Simulation summary

Crystal, Space group, Case, Functional, Remark, E_surf [J m-2]
InBiTe2, "R3m, rhombohedral", "(11-20)-oriented surface, 8.8 Å slab", GGA-PBEsol, -, 0.31
Na2TlPO4, "I-42m, tetragonal", "(100)-oriented surface, 11.2 Å slab", MACE-MPA-0 (machine-learned potential), -, 0.46
Hf3Zn2, "P4/mmm, tetragonal", "(110)-oriented surface, 9.1 Å slab", r²SCAN+SOC, doubtful: it includes the strain energy of another functional's geometry, 1.91
K4ZnSb2, "R-3m, rhombohedral", "(11-20)-oriented surface, 11.9 Å slab", r²SCAN, -, 0.28
SrS3, "Aea2, orthorhombic", "(100)-oriented surface, 10.1 Å slab", LDA, doubtful: it includes the strain energy of another functional's geometry, 0.40
CrAs2, Cmc21, "(010) surface, 5.7 Å film", LDA, doubtful: it includes the strain energy of another functional's geometry, 1.31
RhSn4, "P4/nbm, tetragonal", "(100)-oriented surface, 12.6 Å slab", LDA, doubtful: it includes the strain energy of another functional's geometry, 1.16
Pt3In2Sb, "Cmcm, orthorhombic", "(010)-oriented surface, 7.1 Å slab", GGA-PBEsol, -, 0.97